We ran TM on Sn at the Mg position (Sn_Mg) in Pt9YMg2 (P4/mmm) (1 in 4) and found that its DOS near EF (about ±0.4 eV) is 0.692 states/eV per atom.